Experimentally, BN (phase not stated) at ambient pressure has a band gap of 6.4 eV (300 K, indirect). GFN1-xTB (tight binding) predicts that w-BN in P6$_{3}$mc (4 GPa) has a calculated VBM–CBM gap of 9.74 eV.